DFT results

## amorphous silicon oxycarbide with 9% C and no H
PBEsol on r2SCAN+rVV10 cells results
remark: the glass is a bond-switching model
theoretical band gap including tail states: 4.69 eV